When Mo(CO)6 adsorbed on bare NiSi(010), in the setting Pnma, whose b is the shortest axis (1.13 nm² cell) is calculated with r²SCAN+rVV10 (remark: the slab has a lower form), the nearest-neighbour distance from the molecule's C to surface Si is 1.86 angstrom, the nearest-neighbour distance from the molecule's C to surface Ni is 1.82 angstrom, the nearest-neighbour distance from the molecule's O to surface Si is 1.77 angstrom, the maximum adsorption-induced Mo–C bond stretching in the molecule is 20 % and the net molecular charge in the adsorbed state (Bader partitioning) is -1.77 e.